DFT results

the gas-phase reaction e + GeCl3(O2CH) → GeCl2(O2CH) + Cl⁺ + 2e was studied in PBE0-D3(BJ)//ωB97X-D3(BJ) (remark: not checked against measurements), where its thermochemical threshold energy at 0 K equals 16.68 eV. the gas-phase EI fragmentation pathway SiH2(SH) + e⁻ → [SiH2]⁺ + SH + 2e⁻ was studied in B2GP-PLYP-D3(BJ)//ωB97X-D3(BJ) (remark: not checked against measurements), where its thermochemical threshold energy at 0 K equals 11.78 eV. the Br-loss channel forming MoClBr⁻ in DEA to gaseous MoClBr2 was studied in PBE0-D3(BJ)//ωB97X-D3(BJ) (remark: not checked against measurements), where its thermochemical threshold energy at 0 K equals 0.85 eV. the gas-phase ion-pair formation e⁻ + SiCl(OMe)3 → SiCl(OMe)2⁻ + OCH3⁺ (rearranged) + e⁻ was studied in ωB97M-V//ωB97X-D3(BJ) (remark: not checked against measurements), where its thermochemical threshold energy at 0 K equals 10.27 eV. the gas-phase dissociative electron attachment e⁻ + MoCp2Me → MoCpMe + Cp⁻ was studied in r²SCAN-D4//ωB97X-D3(BJ) (remark: not checked against measurements), where its thermochemical threshold energy at 0 K equals 2.29 eV. Within ωB97M-V//ωB97X-D3(BJ), dissociative electron capture by gaseous GaCl2(OH) to give GaCl(OH) + Cl⁻ (remark: not checked against measurements) is found to have a thermochemical threshold energy at 0 K of 0.60 eV. the gas-phase dissociative electron attachment e⁻ + SnMe3(OAc) → SnMe3⁻ + OAc was studied in r²SCAN-D4//ωB97X-D3(BJ) (remark: not checked against measurements), where its thermochemical threshold energy at 0 K equals 2.25 eV. Within CCSD(T)//ωB97X-D3(BJ), dissociative electron capture by gaseous SiH(NH2) to give Si(NH2) + H⁻ (remark: not checked against measurements) is found to have a thermochemical threshold energy at 0 K of 2.48 eV. Within CCSD(T)//ωB97X-D3(BJ), the gas-phase dissociative ionization e⁻ + EtSH → CH2SH⁺ + CH3 + 2 e⁻ (parent molecule: ethanethiol) (remark: not checked against measurements) is found to have a thermochemical threshold energy at 0 K of 11.04 eV. the gas-phase dissociative ionization e⁻ + GeF4(thf) → GeF4 + THF⁺ + 2 e⁻ (thf: tetrahydrofuran) was studied in PBE0-D3(BJ)//ωB97X-D3(BJ) (remark: not checked against measurements), where its thermochemical threshold energy at 0 K equals 9.60 eV. Within r²SCAN-D4//ωB97X-D3(BJ), the gas-phase dissociative ionization e⁻ + RhCp2 → RhCp + Cp⁺ + 2 e⁻ (remark: not checked against measurements) is found to have a thermochemical threshold energy at 0 K of 12.04 eV. the gas-phase dissociative electron attachment e⁻ + TiH(NHMe)3 → Ti(NHMe)3⁻ + H was studied in ωB97M-V//ωB97X-D3(BJ) (remark: not checked against measurements; a ground state's spin is unsure), where its thermochemical threshold energy at 0 K equals 2.81 eV. Within CCSD(T)//ωB97X-D3(BJ), electron-impact ion-pair formation from gas-phase ReO3Br giving ReO3⁺ and Br⁻ (remark: not checked against measurements; some of this molecule's thresholds have a large triples correction) is found to have a thermochemical threshold energy at 0 K of 10.70 eV. the gas-phase dissociative electron attachment e⁻ + GeMe2Et → GeMeEt⁻ + CH3 was studied in CCSD(T)//ωB97X-D3(BJ) (remark: not checked against measurements), where its thermochemical threshold energy at 0 K equals 1.47 eV. Within ωB97M-V//ωB97X-D3(BJ), the gas-phase reaction e + FeI(CO)4 → Fe(CO)4 + I⁺ + 2e (remark: not checked against measurements; includes a large, rough spin-orbit shift; a ground state's spin is unsure) is found to have a thermochemical threshold energy at 0 K of 12.50 eV. Within ωB97M-V//ωB97X-D3(BJ), the gas-phase dissociative electron attachment e⁻ + RhCp(PH3) → RhCp⁻ + PH3 (remark: not checked against measurements; a ground state's spin is unsure) is found to have a thermochemical threshold energy at 0 K of 0.89 eV.